| Formula | Symmetry | Functional | Computed smallest direct band-gap energy Eg,dir [eV] | ρ_calc [g/cc] | Energy relative to the most stable decomposition products [meV per atom] |
|---|---|---|---|---|---|
| In2 O5 Zn2 | R3m | HSE | 2.47 | 6.29 | 86 |